When thermal atomic layer deposition of iridium on Ir(111) from Ir(MeCp)(chd) with HCOOH as the co-reactant (doses: 10 Pa for 2 s then 100 Pa for 10 s, with 5 s purges, chd: 1,3-cyclohexadiene) is calculated with a mean-field microkinetic model on rev-vdW-DF2 (worse than guessing on published processes) (remark: this model missed its lab check; the model has no sink for the precursor's carbon, so any that stays limits growth; no growth of Ir, with solid C favoured; that may be false, as this functional puts deposition too far uphill), the net Ir growth per cycle (100 °C) is 0.00 atoms/nm² and the net Ir growth per cycle (300 °C) is 0.00 atoms/nm².